We ran r2SCAN-L on CdK2GeS4 [I-42m] and found that its change of ¹¹³Cd's shielding with volume is 10.25 ppm per % and its shielding span Ω_max(¹¹³Cd) is 80 ppm.